Calculated properties

Within AM05, rhombohedral RuBa₃S₆ (#167) is found to have a density of states N(E) averaged over approximately E_F ± 0.4 eV of 0.905 states/eV per atom.

Within r2SCAN-L, trigonal Pt₃SnSe₈ (#164) is found to have a density of states N(E) averaged over approximately E_F ± 0.4 eV of 0.157 states/eV per atom.

Within DFT-PBEsol, tetragonal Ga₂Zn₄N (#141) (at the lattice parameters of Mg₄Ga₂N) is found to have a density of states N(E) averaged over approximately E_F ± 0.4 eV of 0.277 states/eV per atom.

tetragonal Pb₃SnZn₂Rh₈Fe₂ (#139) (-0.8% [001] uniaxial strain) was studied in HSE12s (remark: doubtful: the cells may be in different spin or electronic states, so their differences needn't come from the stated change), where its density of states N(E) averaged over approximately E_F ± 0.4 eV equals 0.236 states/eV per atom, its spin polarization around the Fermi energy equals -4.51 % and its largest atomic spin magnetic moment equals 3.638 μ_B.

orthorhombic AlFe₁₄Mn (#65) was studied in optPBE-vdW, where its density of states N(E) averaged over approximately E_F ± 0.4 eV equals 1.066 states/eV per atom, its spin polarization around the Fermi energy equals 24.63 % and its largest atomic spin magnetic moment equals 2.168 μ_B.

Within DFT-r2SCAN, monoclinic Pt₁₀Mn (#12) is found to have a density of states N(E) averaged over approximately E_F ± 0.4 eV of 1.075 states/eV per atom, a spin polarization around the Fermi energy of 8.00 % and a largest atomic spin magnetic moment of 4.004 μ_B.

Within HSE12s, monoclinic CuIn₄O₇ (#12) is found to have a density of states N(E) averaged over approximately E_F ± 0.4 eV of 0.067 states/eV per atom.

trigonal MoW₂SiC₄ (#156) was studied in r2SCAN-L, where its density of states N(E) averaged over approximately E_F ± 0.4 eV equals 0.521 states/eV per atom.

tetragonal MnAl (manganese aluminum) (#123) (spin spiral with a rotation angle of 120°) was studied in DFT-PBEsol, where its density of states N(E) averaged over approximately E_F ± 0.4 eV equals 0.908 states/eV per atom, its largest atomic spin magnetic moment equals 2.228 μ_B and its energy difference ΔE with respect to the FM-initialised solution equals 146.3 meV per Mn atom. Experimentally, MnAl (τ, P4/mmm) has an ordered moment of 1.94 μB (for Mn).

rhombohedral Cr₆Ta₇ (#166) was studied in mTASK, where its density of states N(E) averaged over approximately E_F ± 0.4 eV equals 0.686 states/eV per atom.

trigonal CrNb₃C₂N₂ (#156) (ferromagnetic configuration) was studied in DFT-PBEsol, where its density of states N(E) averaged over approximately E_F ± 0.4 eV equals 0.510 states/eV per atom, its spin polarization around the Fermi energy equals 13.42 % and its largest atomic spin magnetic moment equals 1.553 μ_B.

Within DFT-HSE06, Sr2W3O8 (C2/m) (remark: doubtful: a missing or small moment may come from starting with too little spin, or none) is found to have a density of states N(E) averaged over approximately E_F ± 0.4 eV of 0.064 states/eV per atom.